Simulation summary

Ti$_{3}$Ni$_{3}$CdSi$_{2}$ in Amm2 by MACE-MPA-0 (machine-learned potential) => compression modulus 133 GPa
SbGaSe2Te in R3m, sheet, 1 layer by PBE+D3(BJ) => avg. NN distance r$_{NN}$ 2.764 Å, vertical distance between the top and bottom atoms 6.622 Å, lattice parameter a 3.928 Å
W2Mo2STe7 in Pm, sheet, 2 layers by PBE+D3(BJ) => cleavage energy 0.60 J m-2
indium(III) telluride (In$_{2}$Te$_{3}$) in R$\bar{3}$m by PBEsol => density of states within about 0.2 eV of the Fermi energy 0.278 states/eV per atom
MoB4 in Immm by r2SCAN => density of states within about 0.4 eV of the Fermi energy 0.099 states/eV per atom
MgZn$_{2}$Te$_{3}$ in P3m1 by SCAN (remark: doubtful: it includes the strain energy of another functional's geometry) => heat of formation -0.63 eV atom⁻¹
Ti$_{2}$CTeSe in Cmcm by PET-MAD-S 1.6 (machine-learned potential) (remark: doubtful: it includes the strain energy of another functional's geometry) => mixing energy relative to Ti$_{2}$CTe$_{2}$ and Ti$_{2}$CSe$_{2}$ in the I4/mmm structure -8.543 meV/atom
rutile vanadium dioxide by PBEsol => lattice parameter a 4.538 Å, c lattice constant 2.805 Å, density 4.768 g cm⁻³, avg. NN distance r$_{NN}$ 1.905 Å, shortest nearest-neighbor distance 1.905 Å [lab value: a = 4.54 Å (rutile, X-ray diffraction), density 4.65 g/cm³ (tetragonal, theoretical density)]
Zn$_{3}$GeO$_{4}$ (11$\bar{2}$0) surface in R3m, 5.1-Å-thick slab by PBE => VBM depth below vacuum 5.75 eV
scandium niobate (ScNbO$_{4}$) in Pmn2$_{1}$, (100)-oriented surface, 6.8-Å-thick slab by PBEsol => avg. NN distance r$_{NN}$ 1.892 Å, distance between the top and bottom atomic planes of the slab 6.232 Å, shortest nearest-neighbor distance 1.772 Å
FeNiSi4 in R-3m, (11-20) surface, 5.7 Å film by PBEsol (remark: doubtful) => density of states within about 0.2 eV of the Fermi energy 0.511 states/eV per atom
ε-Ag3Sn in Pmmn, Zn substituting for Ag (site 2 of 2), 1 in 24 by PBE => density of states within about 0.4 eV of the Fermi energy 0.287 states/eV per atom
orthorhombic ReMo2TaS8 in Pmm2, no. 25, N_S (next to 1 Mo and 2 Ta), 1 out of 16 by r2SCAN+D3(BJ) => energy of substitution 1.37 eV
WNbSi$_{4}$, (001)-oriented film, thickness ~12 Å, As replacing the outermost Si atoms by LDA => density of states within about 0.2 eV of the Fermi energy 0.460 states/eV per atom
Si$_{3}$GeSn$_{2}$ in P3m1 by TPSS (remark: doubtful) => density of states within about 0.4 eV of the Fermi energy 0.088 states/eV per atom
zinc-blende FeN in F-43m by r2SCAN+rVV10 => density of states within about 0.4 eV of the Fermi energy 0.553 states/eV per atom
WSeTe in Pnnm, sheet, 1 layer by LDA => conduction-band effective mass 0.36 m0
Rb$_{2}$BiAsO$_{6}$ in Fm$\bar{3}$m by PBE => density of states within about 0.4 eV of the Fermi energy 0.477 states/eV per atom
Suzuki phase Na$_{6}$CdCl$_{8}$ by PBE => lattice parameter a 11.37 Å, density 2.412 g cm⁻³, avg. NN distance r$_{NN}$ 2.761 Å, average distance from Na to its 6 nearest neighbors 2.846 Å
beta-silicon nitride (0001) surface in P6$_{3}$/m, 7.3-Å-thick slab by PBE+D3(BJ) => CBM depth below vacuum 3.81 eV [lab value: Si3N4 (amorphous): electron affinity 2.1 eV]
niobium diselenide (NbSe$_{2}$) in P6$_{3}$/mmc by PBE+D3(BJ) => heat of formation -0.87 eV atom⁻¹
ordered Ge$_{0.1}$Si$_{0.9}$ in R3m, germanium-site bismuth, 1 in every 4 substituted by LDA => energy of substitution 1.59 eV
ordered NiGe$_{0.5}$Si$_{0.5}$ (010) surface in P2$_{1}$/m, 3.4-Å-thick slab by RPBE => electron work function 4.36 eV
hexagonal-diamond germanium in P6$_{3}$/mmc, substitutional indium, 1 in every 36 substituted by SevenNet-l3i5 (machine-learned potential) => energy of substitution 0.48 eV